1. K2UOSe3 (Immm): r2SCAN+rVV10 shifted to the HSE06 gap calculated absorption threshold measured from the band-gap energy 0.05 eV, energy at which direct absorption first reaches 10 per micrometre 1.61 eV, direct absorption coefficient at 589 nm 10 per μm, ideal solar conversion efficiency of a 0.5 micron thick PV cell without phonon-assisted absorption 31.7 %
2. tarbuttite (zinc hydroxyphosphate): DFT (r2SCAN) C44 39.4 GPa, C55 35.0 GPa, C66 43.3 GPa, C14 -0.7 GPa, C15 19.6 GPa, C16 8.2 GPa
3. Ba-Zn-Ga compound Ba$_3$Zn$_4$Ga$_2$ (C2/m, No. 12): DFT (r2SCAN) (remark: metallic, and in good metals electrons carry most of the heat) K/G 3.36, longitudinal speed of sound 2.95 km/s, transverse speed of sound 1.36 km/s, average sound velocity 1.53 km/s, T$_D$ 151 K, minimum lattice thermal conductivity κ$_{min}$ 0.35 W/m·K
4. Mg-Rh-Ga compound MgRh$_2$Ga$_5$ (Immm, No. 71): DFT (r2SCAN) C11 77.3 GPa, C12 74.7 GPa, C13 87.4 GPa, C22 211 GPa, C23 94.2 GPa, C33 190 GPa
5. NaUBrCl$_4$ (C2/m, No. 12): r2SCAN+U effective hole mass 2° away from the [101] direction 8.2 m_0
6. Na3BiO(OH)4·2H2O (P-1): r2SCAN+rVV10 electron effective mass along an axis tilted 17 degrees from [110] 1.2 m_0, electron effective mass in a direction tilted 21 degrees from the c axis 2.0 m_0, conduction-band effective mass 25° off the ac-plane normal 3.2 m_0
7. C$_{16}$H$_{19}$NO$_3$S (P2$_1$, No. 4): r2SCAN+rVV10 formation energy per atom -0.2 eV/atom
8. nickelaustinite CaNi(AsO$_4$)(OH): r2SCAN+U K/G 1.88, longitudinal speed of sound 6.36 km/s, transverse speed of sound 3.55 km/s, average sound velocity 3.95 km/s, T$_D$ 531 K, minimum lattice thermal conductivity κ$_{min}$ 1.5 W/m·K